First-principles data

compound; case; functional; remark; result
rupture of the Si–N linkage of Si(NHSiH3)(NH2)2-NHSiH3, a molecular model of silicon nitride, by HF together with HCl in aqueous medium; 3 further explicit waters, etchant at 1 mol/L, its parts already together, associative path; PBE0-D3(BJ)/SMD//B3LYP-D4; "this method missed its lab check; the change with temperature is unreliable; probably overstates the barrier, as another protonated group would leave first; ωB97M-V's Si-N barriers are far below those from measured etch rates"; per-bond log10 TST rate (rate in s⁻¹) for 1 M preassociated etchant at T = 80 °C 5.3
AlCl2(H2O)–NH2 + H2O (aqueous Al–N cleavage, AlN cluster model); 3 further explicit waters, in pure water, hydrolysis; r2SCAN-D4/SMD//B3LYP-D4; "this method missed its lab check; the change with temperature is unreliable; the metal has fewer neighbors than in many solids, so may react far more easily than its film; the metal may hold too few waters; ωB97M-V's barriers on metals are below measured ones"; "log10 of the Eyring rate constant per bond (s⁻¹) in pure water at 80 °C 7.5; log10 of the Eyring rate constant per bond (s⁻¹) in pure water at 160 °C 7.2"
aqueous-phase hydrolysis of the Ge-O linkage by H3O⁺ in the Ge(OH)3-OGe(OH)3 cluster representing GeO2; 6 further explicit waters, etchant at 1 mol/L, associative path; r2SCAN-D4/SMD//B3LYP-D4; "this method missed its lab check; the change with temperature is unreliable; probably too high, as the hydronium must stay beside the bond"; "log10(k_Eyring/s⁻¹) per bond at 80 °C with 1 mol/L etchant 5.8; log10(k_Eyring/s⁻¹) per bond at 160 °C with 1 mol/L etchant 4.8"
aqueous Hf(OH)2F-OHf(OH)3 + H2O2 reaction (Hf–O cleaved, etchant O–O bond preserved, HfO2 cluster model); 3 further explicit waters, etchant at 1 mol/L, a path on which the metal first binds the new group; r2SCAN-D4/SMD//B3LYP-D4; "this method missed its lab check; the change with temperature is unreliable; the metal has fewer neighbors than in many solids, so may react far more easily than its film; the metal may hold too few waters; ωB97M-V's barriers on metals are below measured ones; forms with a further bridge, which can be much lower, were left out"; log10(k_Eyring/s⁻¹) per bond at 80 °C with 1 mol/L etchant 4.3
the aqueous cleavage of the Si-N bond of Si(OSiH3)(NH2)2-NHSiH3 (a cluster model of silicon oxynitride) by HO2⁻ (keeping its O-O bond); 3 further explicit waters, etchant at 1 mol/L, associative path; r2SCAN-D4/SMD//B3LYP-D4; "this method missed its lab check; the change with temperature is unreliable; ωB97M-V's Si-N barriers are far below those from measured etch rates"; log10(k_Eyring/s⁻¹) per bond at 80 °C with 1 mol/L etchant 5.5
H2O, assisted by H3PO4, cleaving the Si-Si bond of SiH2-Si in water on an edge of a ten-atom silicon cluster capped with H modelling a (100) surface; 3 further explicit waters, etchant at 1 mol/L, direct path with no adduct; PBE0-D3(BJ)/SMD//B3LYP-D4; "this method missed its lab check; the change with temperature is unreliable"; "log10(k_Eyring/s⁻¹) per bond at 80 °C with 1 mol/L etchant -7.3; log10(k_Eyring/s⁻¹) per bond at 160 °C with 1 mol/L etchant -5.5"
reaction in which H2SO5 oxidizes the Si-Si bond of the silicon model cluster SiH2(OH)-SiH3 in water; 3 further explicit waters, etchant at 1 mol/L, its parts already together, multistep oxidation; r2SCAN-D4/SMD//B3LYP-D4; "this method missed its lab check; the change with temperature is unreliable"; "per-bond log10 TST rate (rate in s⁻¹) for 1 M preassociated etchant at T = 80 °C 3.6; per-bond log10 TST rate (rate in s⁻¹) for 1 M preassociated etchant at T = 130 °C 3.7"
the aqueous oxidation of the Ge-Si bond of GeH2-Si on an edge of a ten-atom cage cut from silicon and capped with H, as on a (100) face, with Si elsewhere (a cluster model of SiGe) by peracetic acid; 3 further explicit waters, etchant at 1 mol/L, multistep oxidation; PBE0-D3(BJ)/SMD//B3LYP-D4; "this method missed its lab check; the change with temperature is unreliable; ωB97M-V's barriers for Ge and SiGe are far above those from measured etch rates"; log10(k_Eyring/s⁻¹) per bond at 80 °C with 1 mol/L etchant -4.1
aqueous-phase hydrolysis of the Sc-O linkage by H3O⁺ in the Sc(OH)2(H2O)-OSc(OH)2(H2O) cluster representing Sc2O3; 3 further explicit waters, etchant at 1 mol/L, hydrolysis; PBE0-D3(BJ)/SMD//B3LYP-D4; "this method missed its lab check; the change with temperature is unreliable; the metal has fewer neighbors than in many solids, so may react far more easily than its film; the metal may hold too few waters; ωB97M-V's barriers on metals are below measured ones; forms with a further bridge, which can be much lower, were left out"; "log10(k_Eyring/s⁻¹) per bond at 80 °C with 1 mol/L etchant 6.6; log10(k_Eyring/s⁻¹) per bond at 160 °C with 1 mol/L etchant 7.5"
the aqueous cleavage of the Ti-O bond of Ti(OH)3-OTi(OH)3 (a cluster model of TiO2) by F⁻; no further explicit waters, etchant at 1 mol/L, a path on which the metal first binds the new group; PBE0-D3(BJ)/SMD//B3LYP-D4; "this method missed its lab check; the change with temperature is unreliable; the metal has fewer neighbors than in many solids, so may react far more easily than its film; the metal may hold too few waters; with so few waters the barrier may be far off; ωB97M-V's barriers on metals are below measured ones; forms with a further bridge, which can be much lower, were left out"; log10(k_Eyring/s⁻¹) per bond at 80 °C with 1 mol/L etchant 5.0
aqueous cleavage of the Si-O bond of Si(CH=CH2)(CH3)2-OSiH3 (a cluster model of a silylated oxide or low-k film) by acid hydrolysis with H3O⁺; 3 further explicit waters, etchant at 1 mol/L, direct path with no adduct; r2SCAN-D4/SMD//B3LYP-D4; "this method missed its lab check; the change with temperature is unreliable; probably too high, as the hydronium must stay beside the bond"; "log10(k_Eyring/s⁻¹) per bond at 80 °C with 1 mol/L etchant -2.9; log10(k_Eyring/s⁻¹) per bond at 160 °C with 1 mol/L etchant -1.4"
the aqueous cleavage of the Si-O bond of SiF3-OSi(OH)3 (a cluster model of SiO2) by acid hydrolysis with H3O⁺; 4 further explicit waters, etchant at 1 mol/L, associative path; r2SCAN-D4/SMD//B3LYP-D4; "this method missed its lab check; the change with temperature is unreliable; probably too high, as the hydronium must stay beside the bond"; "log10(k_Eyring/s⁻¹) per bond at 80 °C with 1 mol/L etchant 4.4; log10(k_Eyring/s⁻¹) per bond at 160 °C with 1 mol/L etchant 3.9"
breaking of the germanium-germanium bond in GeH(GeH3)(OH)-GeH3 (a molecular model of germanium) by the NH2O⁻ ion in water; 3 further explicit waters, etchant at 1 mol/L, associative path; PBE0-D3(BJ)/SMD//B3LYP-D4; "this method missed its lab check; the change with temperature is unreliable; ωB97M-V's barriers for Ge and SiGe are far above those from measured etch rates"; log10(k_Eyring/s⁻¹) per bond at 80 °C with 1 mol/L etchant 0.6
aqueous-phase scission of the indium–oxygen bond in InCl2(H2O)-OIn(OH)2(H2O) (a molecular model for In2O3) by HF; 3 further explicit waters, etchant at 1 mol/L, a path on which the metal first binds the new group; LC-ωPBE-D3(BJ)/SMD//B3LYP-D4; "this method missed its lab check; the change with temperature is unreliable; the metal has fewer neighbors than in many solids, so may react far more easily than its film; the metal may hold too few waters; ωB97M-V's barriers on metals are below measured ones; forms with a further bridge, which can be much lower, were left out"; log10(k_Eyring/s⁻¹) per bond at 80 °C with 1 mol/L etchant 7.8
HF-mediated B–F bond scission of [BF3-F]⁻ by water in aqueous medium; 3 further explicit waters, etchant at 1 mol/L, direct path with no adduct; r2SCAN-D4/SMD//B3LYP-D4; "this method missed its lab check; the change with temperature is unreliable"; log10(k_Eyring/s⁻¹) per bond at 80 °C with 1 mol/L etchant -8.2
Si–Si bond scission in SiF3-SiH3 (Si cluster model) by aqueous F⁻ in the presence of NH4⁺; 3 further explicit waters, etchant at 1 mol/L, its parts already together, associative path; PBE0-D3(BJ)/SMD//B3LYP-D4; "this method missed its lab check; the change with temperature is unreliable"; per-bond log10 TST rate (rate in s⁻¹) for 1 M preassociated etchant at T = 80 °C 0.0